Calculations on Pb4SnS5 (space group C2/m) with HSE06 yield a heat of formation of -0.52 eV atom⁻¹.
Calculations on AlAsO4 (space group F-43m) with BLYP yield a ν (Hill average) of 0.359, an aggregate compressional wave velocity VP of 7.995 km/s, a transverse sound velocity vt of the polycrystalline aggregate of 3.752 km/s and a Debye temperature from elastic wave velocities of 456.5 K.